Bi2SeS2 [R-3m] by r²SCAN+rVV10 => rigidity modulus 21 GPa, Young modulus 52 GPa
La3SiN [Pnma] by r²SCAN+rVV10 => rigidity modulus 21 GPa, Young modulus 58 GPa
Ni4SiB [Pnma, No. 62] by r2SCAN => rigidity modulus 79 GPa, Young modulus 214 GPa
LuMn6AlGe5 [P6mm, No. 183] by r2SCAN => rigidity modulus 86 GPa, Young modulus 211 GPa